Relaxed structures from a DFT study of Ge on Te's site in Bi3SbTe6 (R-3m)

They can include metastable forms and reference structures, such as a clean host or a free molecule. Learned potentials proposed many of the starting structures, and made any amorphous part.

A periodic cell (Bi18GeSb6Te35), relaxed in DD-RSH-CAM:
60
Lattice="-4.3691 -2.5225 -10.4233 8.7383 5.045 -10.4233 0 -15.1351 0" pbc="T T T"
Te 4.338 -5.07 -20.79
Te 4.371 2.513 -20.835
Sb 4.334 -7.584 -18.77
Bi 4.344 -0.068 -18.67
Te 2.218 -6.343 -17.075
Te 4.363 -10.053 -17.007
Te 4.384 -2.56 -16.99
Te 2.352 1.346 -16.727
Ge 4.168 2.405 -14.925
Te -0.045 -12.682 -14.173
Te 2.224 -8.804 -14.185
Te 0.023 -5.07 -14.187
Te 2.113 -1.269 -14.174
Te 6.597 -1.251 -14.18
Te 6.496 -8.829 -14.094
Te 4.352 -5.126 -14.111
Bi 2.367 -11.463 -12.838
Bi 4.373 0.205 -12.829
Sb -0.034 -0.028 -12.473
Bi -2.17 -11.354 -12.38
Bi 0.006 -7.576 -12.407
Sb 4.367 -7.596 -12.418
Bi -2.118 -3.837 -12.434
Bi 2.198 -3.78 -12.387
Bi 6.556 -3.786 -12.407
Bi 6.702 3.856 -12.179
Te -2.195 -13.915 -10.384
Te 0.033 -10.134 -10.382
Te 4.353 -10.137 -10.379
Te 6.532 -6.353 -10.38
Te -2.231 -6.318 -10.381
Te 2.158 -6.335 -10.372
Te -0.035 -2.524 -10.387
Te 4.355 -2.478 -10.387
Te 6.51 1.255 -10.381
Te 2.208 1.27 -10.322
Sb 4.174 2.407 -8.512
Bi -0.04 -12.629 -8.357
Bi -2.148 -8.903 -8.416
Sb -0.02 -5.078 -8.354
Bi 4.332 -4.987 -8.426
Bi 2.156 -1.294 -8.359
Bi 2.198 -8.832 -8.32
Bi 6.562 -1.257 -8.317
Bi 6.49 -8.828 -8.249
Bi -2.136 -1.243 -8.219
Te 2.201 -11.42 -6.658
Te -0.006 -7.529 -6.651
Te 4.322 0.039 -6.658
Te -2.269 -11.409 -6.642
Te 4.353 -7.539 -6.57
Te -2.145 -3.827 -6.592
Te 2.102 -3.84 -6.647
Te 0.002 -0.007 -6.527
Te 0.004 -10.073 -3.761
Te 2.111 -6.295 -3.68
Te -0.02 -2.59 -3.667
Te 2.237 1.286 -3.713
Bi -0.005 -12.543 -2.012
Sb -0.02 -5.048 -1.99

A periodic cell (Bi18GeSb6Te35, charge -1, net moment 1 μB), relaxed in DD-RSH-CAM:
60
Lattice="-4.3691 -2.5225 -10.4233 8.7383 5.045 -10.4233 0 -15.1351 0" pbc="T T T"
Te 4.37 -5.069 -20.832
Te 4.344 2.508 -20.809
Bi 4.341 -0.033 -18.793
Sb 4.352 -7.577 -18.738
Te 2.23 -6.323 -17.088
Te 4.362 -10.069 -17.029
Te 4.366 -2.543 -17.041
Te 2.179 1.257 -17.032
Ge 4.354 2.51 -14.416
Te 0.004 -12.685 -14.197
Te 2.243 -8.786 -14.199
Te 6.485 -8.795 -14.175
Te -0.012 -5.032 -14.197
Te 2.124 -1.225 -14.194
Te 6.622 -1.234 -14.199
Te 4.358 -5.125 -14.141
Bi 2.348 -11.42 -12.729
Bi 4.395 0.172 -12.726
Bi 6.375 3.679 -12.734
Bi 0.006 -7.566 -12.45
Bi -2.165 -11.355 -12.441
Sb 4.373 -7.576 -12.407
Bi -2.188 -3.781 -12.428
Bi 2.19 -3.767 -12.439
Bi 6.56 -3.779 -12.447
Sb 0.041 0.023 -12.414
Te -2.183 -13.886 -10.414
Te 0.008 -10.104 -10.419
Te 4.373 -10.097 -10.403
Te -2.19 -6.32 -10.419
Te 2.158 -6.293 -10.402
Te 6.538 -6.304 -10.415
Te -0.012 -2.515 -10.413
Te 4.361 -2.511 -10.416
Te 2.224 1.282 -10.383
Te 6.552 1.267 -10.408
Bi 0.014 -12.666 -8.408
Bi -2.151 -8.867 -8.41
Bi 2.228 -8.849 -8.407
Bi 6.508 -8.838 -8.369
Bi 4.352 -4.997 -8.411
Bi -2.262 -1.305 -8.388
Bi 2.143 -1.224 -8.403
Bi 6.558 -1.217 -8.408
Sb 4.374 2.524 -8.373
Sb -0.017 -5.056 -8.312
Te -2.235 -11.391 -6.663
Te 2.247 -11.397 -6.681
Te 0.007 -7.521 -6.662
Te 2.122 -3.808 -6.66
Te 4.363 0.074 -6.68
Te -0.016 -15.143 -6.619
Te 4.351 -7.561 -6.615
Te -2.176 -3.797 -6.601
Te 0.005 -10.106 -3.775
Te -0.006 -2.596 -3.754
Te 2.114 -6.276 -3.722
Te 2.259 1.304 -3.696
Bi 0.003 -12.616 -2.006
Sb -0.005 -5.038 -1.985

A periodic cell (Bi18GeSb6Te35, charge -2), relaxed in DD-RSH-CAM:
60
Lattice="-4.3691 -2.5225 -10.4233 8.7383 5.045 -10.4233 0 -15.1351 0" pbc="T T T"
Te 4.365 -5.064 -20.827
Te 4.355 2.511 -20.811
Sb 4.348 -7.59 -18.756
Bi 4.339 -0.03 -18.795
Te 2.232 -6.331 -17.092
Te 2.16 1.245 -17.05
Te 4.365 -10.059 -17.033
Te 4.366 -2.532 -17.042
Ge 4.386 2.53 -14.492
Te 0.013 -12.696 -14.184
Te 2.262 -8.797 -14.191
Te 6.475 -8.793 -14.174
Te 0.004 -5.04 -14.193
Te 2.121 -1.211 -14.184
Te 6.621 -1.213 -14.19
Te 4.361 -5.103 -14.141
Bi 2.427 -11.453 -12.707
Bi 4.403 0.259 -12.707
Bi 6.355 3.667 -12.702
Bi -2.14 -11.362 -12.44
Bi 0.03 -7.568 -12.447
Sb 4.379 -7.572 -12.43
Bi -2.192 -3.784 -12.433
Bi 6.569 -3.76 -12.444
Bi 2.199 -3.741 -12.441
Sb 0.039 0.023 -12.425
Te -2.187 -13.887 -10.406
Te 0.006 -10.102 -10.398
Te 4.373 -10.101 -10.404
Te -2.185 -6.31 -10.412
Te 2.167 -6.303 -10.406
Te 6.551 -6.309 -10.412
Te -0.011 -2.521 -10.406
Te 4.364 -2.514 -10.397
Te 2.201 1.269 -10.394
Te 6.549 1.267 -10.405
Bi 0.01 -12.659 -8.399
Bi -2.149 -8.875 -8.421
Bi 2.215 -8.839 -8.401
Bi 6.514 -8.843 -8.371
Bi 4.347 -4.994 -8.423
Bi -2.258 -1.305 -8.394
Bi 2.15 -1.232 -8.396
Bi 6.56 -1.231 -8.4
Sb 4.365 2.519 -8.376
Sb -0.03 -5.053 -8.334
Te -2.237 -11.383 -6.668
Te 2.24 -11.39 -6.674
Te 0.004 -7.517 -6.668
Te 2.133 -3.816 -6.667
Te 4.364 0.065 -6.672
Te 4.361 -7.567 -6.619
Te -2.159 -3.805 -6.61
Te -0.017 -0.011 -6.616
Te 0.008 -10.092 -3.769
Te -0.007 -2.612 -3.751
Te 2.132 -6.286 -3.718
Te 2.234 1.288 -3.71
Bi -0.003 -12.622 -2.011
Sb 0 -5.035 -2.006

A periodic cell (Bi18GeSb6Te35, charge +2), relaxed in HSE06:
60
Lattice="-4.3691 -2.5225 -10.4233 8.7383 5.045 -10.4233 0 -15.1351 0" pbc="T T T"
Sb 4.347 -7.574 -18.899
Bi 4.3 -0.069 -18.854
Te 2.273 -6.344 -17.141
Te 4.37 -10.016 -17.048
Te 4.336 -2.521 -17.022
Te 2.32 1.255 -16.952
Ge 4.376 2.238 -15.404
Te 0.011 -5.001 -14.228
Te 2.122 -1.285 -14.223
Te 6.625 -1.266 -14.214
Te 0.066 -12.659 -14.105
Te 2.235 -8.807 -14.138
Te 6.512 -8.807 -14.146
Te 4.367 -5.102 -14.144
Bi 4.416 0.221 -13.055
Sb 4.428 -7.569 -12.594
Sb -0.02 -15.13 -12.543
Bi -0.041 -7.499 -12.544
Bi -2.238 -11.36 -12.44
Bi -2.125 -3.823 -12.429
Bi 6.574 -3.771 -12.384
Bi 2.188 -3.746 -12.423
Bi 2.035 -11.217 -12.221
Bi 6.718 3.854 -12.193
Te 0.016 -10.09 -10.454
Te 8.716 -10.091 -10.452
Te -2.199 -6.339 -10.475
Te -2.173 -13.895 -10.449
Te -4.346 -10.119 -10.422
Te 6.572 -6.319 -10.39
Te -0.027 -2.553 -10.402
Te 4.367 -2.476 -10.42
Te 6.539 1.248 -10.431
Te 2.242 1.264 -10.358
Te 4.385 -10.093 -10.336
Te 2.136 -6.311 -10.338
Sb 0.165 -5.152 -8.585
Sb 4.194 2.414 -8.584
Bi 4.41 -4.957 -8.465
Bi -0.015 -12.642 -8.361
Bi 2.157 -1.338 -8.352
Bi 6.505 -1.283 -8.356
Bi 2.241 -8.857 -8.255
Bi 6.52 -8.777 -8.258
Bi -2.174 -16.368 -8.207
Bi -2.259 -8.819 -8.234
Te 2.243 -11.458 -6.689
Te -2.255 -11.397 -6.677
Te 0.029 -7.509 -6.689
Te 2.112 -3.874 -6.733
Te 4.331 0.027 -6.713
Te 4.37 -7.531 -6.591
Te 0.004 0.001 -6.579
Te -2.31 -3.764 -6.538
Te -0.005 -10.063 -3.792
Te 2.115 -6.283 -3.754
Te -0.034 -2.569 -3.684
Te 2.274 1.307 -3.738
Bi 0.044 -12.517 -2.064
Sb 0.013 -5.018 -2.061

A periodic cell (Bi18GeSb6Te35, charge +2), relaxed in DD-RSH-CAM:
60
Lattice="-4.3691 -2.5225 -10.4233 8.7383 5.045 -10.4233 0 -15.1351 0" pbc="T T T"
Sb 4.351 -7.574 -18.887
Bi 4.306 -0.064 -18.853
Te 2.276 -6.348 -17.112
Te 4.373 -10.025 -17.019
Te 4.338 -2.519 -17.002
Te 2.298 1.257 -16.945
Ge 4.37 2.271 -15.406
Te 0.012 -5.003 -14.254
Te 2.241 -8.82 -14.165
Te 6.511 -8.822 -14.172
Te 4.366 -5.101 -14.171
Te 2.119 -1.281 -14.237
Te 6.615 -1.257 -14.228
Te 0.071 -12.662 -14.132
Bi 4.403 0.224 -13.013
Sb 4.428 -7.573 -12.592
Bi -0.029 -7.513 -12.554
Sb -0.023 -15.133 -12.537
Bi -2.227 -11.358 -12.453
Bi -2.135 -3.818 -12.448
Bi 6.568 -3.771 -12.401
Bi 2.191 -3.749 -12.43
Bi 2.052 -11.241 -12.252
Bi 6.698 3.85 -12.216
Te 0.019 -10.091 -10.456
Te 8.716 -10.084 -10.455
Te -2.198 -6.347 -10.471
Te -2.174 -13.897 -10.448
Te -4.346 -10.117 -10.419
Te 6.569 -6.319 -10.395
Te -0.026 -2.547 -10.403
Te 4.366 -2.466 -10.423
Te 6.545 1.242 -10.422
Te 2.232 1.253 -10.362
Te 4.38 -10.083 -10.337
Te 2.147 -6.317 -10.346
Sb 0.154 -5.148 -8.574
Sb 4.204 2.416 -8.573
Bi 4.406 -4.962 -8.452
Bi -0.011 -12.637 -8.352
Bi 6.52 -8.774 -8.265
Bi 2.157 -1.334 -8.342
Bi 6.505 -1.284 -8.343
Bi -2.168 -16.368 -8.209
Bi 2.231 -8.853 -8.248
Bi -2.251 -8.822 -8.234
Te 2.252 -11.454 -6.664
Te 0.023 -7.495 -6.658
Te 2.105 -3.874 -6.704
Te 4.333 0.04 -6.683
Te -2.255 -11.403 -6.649
Te 4.37 -7.526 -6.569
Te -2.291 -3.765 -6.524
Te 0.01 0.004 -6.549
Te -0.002 -10.062 -3.822
Te 2.116 -6.286 -3.78
Te 2.267 1.301 -3.766
Te -0.041 -2.568 -3.712
Bi 0.04 -12.525 -2.076
Sb 0.013 -5.021 -2.067
